{"compound": "Cu2CdGeS4", "space_group": "No. 1", "method": "DFT-r2SCAN", "formation energy [eV per atom]": -0.51}
{"compound": "B4N2PAs", "space_group": "P3m1", "method": "MS-PBEl", "formation energy [eV per atom]": -0.02}
{"compound": "Pb2TiO3F2", "space_group": "No. 129", "method": "vdW-DF-C09", "remark": "doubtful: it includes the strain energy of another functional's geometry", "formation energy [eV per atom]": -2.58}
{"compound": "ordered SiS1.5Se0.5", "space_group": "No. 2", "system": "ordering with P-1 symmetry, 50% of pairs unlike", "method": "r2SCAN+D3(BJ)", "formation energy [eV per atom]": -0.73}
{"compound": "Li3SbTe4", "space_group": "No. 65", "method": "DFT-r2SCAN", "formation energy [eV per atom]": -0.58}
{"compound": "Sc2VNiO6", "space_group": "No. 14", "method": "DFT-PBEsol", "remark": "doubtful", "formation energy [eV per atom]": -2.69}
{"compound": "Li8Se3SO16", "space_group": "No. 3", "method": "DFT-PBEsol", "formation energy [eV per atom]": -1.55}
{"compound": "Al5GaN5As", "space_group": "No. 1", "method": "DFT-HSE06", "formation energy [eV per atom]": -0.97}
{"compound": "HfMo3C2N2", "space_group": "No. 166", "method": "DFT-HSE06", "formation energy [eV per atom]": -0.20}
{"compound": "BaLaS2Cl", "space_group": "No. 129", "method": "DFT-r2SCAN", "formation energy [eV per atom]": -2.44}
{"compound": "In6GaSb7", "space_group": "R3", "method": "DFT-HSE06", "formation energy [eV per atom]": -0.23}
{"compound": "La2PbTiO6", "space_group": "No. 146", "method": "vdW-DF-C09", "remark": "doubtful: it includes the strain energy of another functional's geometry", "formation energy [eV per atom]": -3.15}
{"compound": "NbPtSTe3", "space_group": "No. 156", "method": "r2SCAN+rVV10", "formation energy [eV per atom]": -0.55}
{"compound": "C26H16S2", "space_group": "No. 14", "method": "vdW-DF2", "remark": "doubtful: it includes the strain energy of another functional's geometry", "formation energy [eV per atom]": -0.04}
{"compound": "AgAlSnTe4", "space_group": "No. 82", "method": "MS2", "remark": "doubtful: it includes the strain energy of another functional's geometry", "formation energy [eV per atom]": -0.26}
{"compound": "SrLaLiSTe2", "space_group": "No. 63", "method": "DFT-PBEsol", "formation energy [eV per atom]": -1.62}
{"compound": "Y2AuIr", "space_group": "Fm-3m", "method": "SCAN+rVV10", "formation energy [eV per atom]": -1.01}
{"compound": "Ti2Fe2RhNiAl2", "space_group": "No. 115", "method": "DFT-PBEsol", "formation energy [eV per atom]": -0.67}
{"compound": "Na2PdSe2", "space_group": "Cmc21", "method": "PET-OMat-S (machine-learned potential)", "formation energy [eV per atom]": -0.82}
{"compound": "NbCo3NiAg", "space_group": "No. 9", "method": "MACE-MPA-0 (machine-learned potential)", "formation energy [eV per atom]": -0.02}
{"compound": "Li2TaO3", "space_group": "C2/c", "method": "DFT-PBEsol", "formation energy [eV per atom]": -2.43}
{"compound": "ordered HgGeP0.5As1.5", "space_group": "No. 1", "method": "DFT-PBEsol", "formation energy [eV per atom]": 0.03}
{"compound": "Hg3Sn2Se2Te3", "space_group": "C2/m", "method": "DFT-PBEsol", "formation energy [eV per atom]": -0.19}
{"compound": "BaAgGa2", "space_group": "Cmcm", "method": "DFT-r2SCAN", "formation energy [eV per atom]": -0.37}
{"compound": "HoAl2", "space_group": "Fd-3m", "method": "MACE-MPA-0 (machine-learned potential)", "remark": "not the ground state", "formation energy [eV per atom]": -0.52}
{"compound": "ordered In0.75Ga0.25As0.5Sb0.5", "space_group": "No. 156", "method": "MACE-MPA-0 (machine-learned potential)", "formation energy [eV per atom]": -0.16}
{"compound": "ordered Hf1.5Ti0.5BiAs", "space_group": "No. 164", "system": "ordering with P-3m1 symmetry, 50% of pairs unlike", "method": "PET-MAD-S 1.6 (machine-learned potential)", "formation energy [eV per atom]": -0.72}
{"compound": "ordered Cd0.5Hg0.5Se0.25Te0.75", "space_group": "No. 42", "method": "DFT-r2SCAN", "formation energy [eV per atom]": -0.40}
{"compound": "ordered Ti3Te0.5S0.5", "space_group": "No. 38", "system": "ordering with Amm2 symmetry, 67% of pairs unlike", "method": "DFT-HSE06", "remark": "doubtful: it includes the strain energy of another functional's geometry", "formation energy [eV per atom]": -0.61}
{"compound": "ordered In2.5Al0.5N2P", "space_group": "No. 156", "method": "OFR2", "remark": "doubtful: it includes the strain energy of another functional's geometry", "formation energy [eV per atom]": -0.18}
{"compound": "CrAl5", "space_group": "No. 189", "method": "RPA@PBEsol", "remark": "doubtful: it includes the strain energy of another functional's geometry", "formation energy [eV per atom]": -0.03}
{"compound": "NbNi6Ge6", "space_group": "No. 191", "method": "DFT-HSE06", "formation energy [eV per atom]": -0.33}